Calculated properties

With DD-PBE0, we obtain for the N_O defect in amorphous InGaZnO4 (at an O site originally bonded to Ga at 1.82 Å, In at 2.10 Å, In at 2.11 Å) (remark: a learned potential made the glass; not checked against measurements, and a related check on crystals missed; one site in one model) a (+/-) transition level below the conduction band of 1.17 eV and a (+/-) transition level above the valence band of 2.13 eV.